{"formula": "hexagonal N9Na2W6", "sg": "#189", "xc": "r²SCAN", "density [g/cm³]": 11.08, "energy above competing phases [meV/atom]": -15, "cohesive energy [eV/atom]": 6.04, "states at Fermi level [per eV per atom]": 0.14}
{"formula": "cubic BiCs3S3", "sg": "#198", "xc": "r²SCAN", "density [g/cm³]": 4.18, "energy above competing phases [meV/atom]": -82, "cohesive energy [eV/atom]": 3.03}